{"formula": "gaseous AlBr3(SMe2)", "case": "name: tribromo(dimethyl sulfide)aluminium", "xc": "ωB97M-V//ωB97X-D3(BJ)", "Br 4p component of the MO emptied upon vertical ionization [%]": 100, "RMS radius of the orbital vacated by vertical ionization [Å]": 2.5}